Computed values

AgYSe2 [P-42_1m, tetragonal], (1 0 0)-oriented surface, 16.6 Å thick film; HSE06; ionization potential 6.4 eV